Calculated properties

the gas-phase reaction Sb(vinyl)Cl2 → SbCl2 + vinyl
functional: a collision-limit estimate on CCSD(T)//PBE0-D3(BJ)
remark: not checked against measurements
upper-limit estimate of log10(k∞ / s⁻¹) at T = 200 °C: -11.5
upper-limit estimate of log10(k∞ / s⁻¹) at T = 300 °C: -6.2
upper-limit estimate of log10(k∞ / s⁻¹) at T = 400 °C: -2.5

gas-phase reaction MnCp(CO)2(NMe3) → MnCp(CO)2 + NMe3
functional: a collision-limit estimate on r2SCAN-D4//PBE0-D3(BJ)
remark: not checked against measurements; a ground state's spin is unsure
upper-limit estimate of log10(k∞ / s⁻¹) at T = 200 °C: 7.0
upper-limit estimate of log10(k∞ / s⁻¹) at T = 300 °C: 9.4
upper-limit estimate of log10(k∞ / s⁻¹) at T = 400 °C: 11.0

the gas-phase reaction WO(OtBu)4 → WO(OtBu)3 + OtBu
functional: a collision-limit estimate on PBE0-D3(BJ)
remark: not checked against measurements
upper-limit estimate of log10(k∞ / s⁻¹) at T = 200 °C: -15.3
upper-limit estimate of log10(k∞ / s⁻¹) at T = 300 °C: -8.8
upper-limit estimate of log10(k∞ / s⁻¹) at T = 400 °C: -4.3

gas-phase reaction [Ga(OSiMe3)3]2 → 2 Ga(OSiMe3)3
functional: a collision-limit estimate on ωB97M-V//PBE0-D3(BJ)
remark: not checked against measurements
upper-limit estimate of log10(k∞ / s⁻¹) at T = 200 °C: -5.2
upper-limit estimate of log10(k∞ / s⁻¹) at T = 300 °C: -0.4
upper-limit estimate of log10(k∞ / s⁻¹) at T = 400 °C: 2.9

the gas-phase reaction Co(CO)2(NO)(PH3) → Co(CO)(NO)(PH3) + CO
functional: a collision-limit estimate on ωB97M-V//PBE0-D3(BJ)
remark: not checked against measurements; the functionals disagree widely; spin-contaminated
upper-limit estimate of log10(k∞ / s⁻¹) at T = 200 °C: 5.5
upper-limit estimate of log10(k∞ / s⁻¹) at T = 300 °C: 7.8
upper-limit estimate of log10(k∞ / s⁻¹) at T = 400 °C: 9.4

gas-phase reaction SeCl(OMe) → SeCl + OMe
functional: a collision-limit estimate on ωB97M-V//PBE0-D3(BJ)
remark: not checked against measurements
upper-limit estimate of log10(k∞ / s⁻¹) at T = 200 °C: -6.9
upper-limit estimate of log10(k∞ / s⁻¹) at T = 300 °C: -2.7
upper-limit estimate of log10(k∞ / s⁻¹) at T = 400 °C: 0.3

gas-phase reaction Ca(OtBu)2 → Ca(OtBu) + OtBu
functional: a collision-limit estimate on ωB97M(2)//PBE0-D3(BJ)
remark: not checked against measurements
upper-limit estimate of log10(k∞ / s⁻¹) at T = 200 °C: -26.0
upper-limit estimate of log10(k∞ / s⁻¹) at T = 300 °C: -18.2
upper-limit estimate of log10(k∞ / s⁻¹) at T = 400 °C: -12.8

gas-phase reaction La(triaz)3 → La(triaz)2 + triaz, triaz: 1,3-diisopropyltriazenido
functional: a collision-limit estimate on r2SCAN-D4//PBE0-D3(BJ)
remark: not checked against measurements; the functionals disagree widely
upper-limit estimate of log10(k∞ / s⁻¹) at T = 200 °C: -22.4
upper-limit estimate of log10(k∞ / s⁻¹) at T = 300 °C: -14.7
upper-limit estimate of log10(k∞ / s⁻¹) at T = 400 °C: -9.2

gas-phase reaction SiF3(hmds) → SiF3 + hmds, hmds: bis(trimethylsilyl)amido
functional: a collision-limit estimate on PBE0-D3(BJ)
remark: not checked against measurements
upper-limit estimate of log10(k∞ / s⁻¹) at T = 200 °C: -34.5
upper-limit estimate of log10(k∞ / s⁻¹) at T = 300 °C: -24.9
upper-limit estimate of log10(k∞ / s⁻¹) at T = 400 °C: -18.1

gas-phase reaction GeCl3(NH2) → GeCl3 + NH2
functional: a collision-limit estimate on ωB97M(2)//PBE0-D3(BJ)
remark: not checked against measurements
upper-limit estimate of log10(k∞ / s⁻¹) at T = 200 °C: -21.5
upper-limit estimate of log10(k∞ / s⁻¹) at T = 300 °C: -14.6
upper-limit estimate of log10(k∞ / s⁻¹) at T = 400 °C: -9.8

gas-phase reaction SiCl2(NCMe) → SiCl2 + MeCN, NCMe: acetonitrile
functional: a collision-limit estimate on CCSD(T)//PBE0-D3(BJ)
remark: not checked against measurements; at the collision or kT/h limit
upper-limit estimate of log10(k∞ / s⁻¹) at T = 200 °C: 13.0
upper-limit estimate of log10(k∞ / s⁻¹) at T = 300 °C: 13.1

gas-phase reaction SePh2 → SePh + Ph
functional: a collision-limit estimate on r2SCAN-D4//PBE0-D3(BJ)
remark: not checked against measurements
upper-limit estimate of log10(k∞ / s⁻¹) at T = 200 °C: -12.1
upper-limit estimate of log10(k∞ / s⁻¹) at T = 300 °C: -6.6
upper-limit estimate of log10(k∞ / s⁻¹) at T = 400 °C: -2.7

gas-phase reaction Ti(OtBu)4 → Ti(OtBu)3 + OtBu
functional: a collision-limit estimate on PBE0-D3(BJ)
remark: not checked against measurements
upper-limit estimate of log10(k∞ / s⁻¹) at T = 200 °C: -21.4
upper-limit estimate of log10(k∞ / s⁻¹) at T = 300 °C: -13.7
upper-limit estimate of log10(k∞ / s⁻¹) at T = 400 °C: -8.3

gas-phase reaction [ZnCl(NH2)]2 → 2 ZnCl(NH2)
functional: a collision-limit estimate on ωB97M(2)//PBE0-D3(BJ)
remark: not checked against measurements
upper-limit estimate of log10(k∞ / s⁻¹) at T = 200 °C: 0.9
upper-limit estimate of log10(k∞ / s⁻¹) at T = 300 °C: 4.2
upper-limit estimate of log10(k∞ / s⁻¹) at T = 400 °C: 6.4

gas-phase reaction HfCl3(NEt2) → HfCl3 + NEt2
functional: a collision-limit estimate on ωB97M(2)//PBE0-D3(BJ)
remark: not checked against measurements
upper-limit estimate of log10(k∞ / s⁻¹) at T = 200 °C: -26.0
upper-limit estimate of log10(k∞ / s⁻¹) at T = 300 °C: -18.1
upper-limit estimate of log10(k∞ / s⁻¹) at T = 400 °C: -12.6

the gas-phase reaction Mo(CO)5 → Mo(CO)4 + CO
functional: a collision-limit estimate on r2SCAN-D4//PBE0-D3(BJ)
remark: not checked against measurements
upper-limit estimate of log10(k∞ / s⁻¹) at T = 200 °C: -0.3
upper-limit estimate of log10(k∞ / s⁻¹) at T = 300 °C: 2.9
upper-limit estimate of log10(k∞ / s⁻¹) at T = 400 °C: 5.2